Calculated properties

La2HfO5 (P2_1/c)
functional: HSE06 hybrid DFT
calculated minimum direct band gap: 5.67 eV
calculated electronic band gap Eg with SOC included: 5.63 eV